Calculated properties

1. Zn₄HgS₂Se₃ in R3m, No. 160, under biaxial strain of -2.4% in the (101̄0) plane: HSE06 average volume per atom 22.4 Å³/atom
2. CoInI₃ in C2/m, No. 12, keeping the InMnI₃ lattice: HSE06 magnetic moment per atom 0.60 μ_B/atom
3. CuSrSeF in P4/nmm, No. 129, under biaxial strain of -0.75% in the (001) plane: HSE06 photon energy at which the absorption coefficient reaches 10 μm⁻¹ 3.535 eV, reflectance R at λ = 589 nm 17.19 %, refractive index n (λ = 589 nm) 2.416, extinction coefficient at 589 nm 0.000, refractive index n (λ = 193 nm) 2.068, extinction coefficient at 193 nm 1.253
4. C4O2Se4 in P21/c: r2SCAN+D4 average volume per atom 19.2 Å³/atom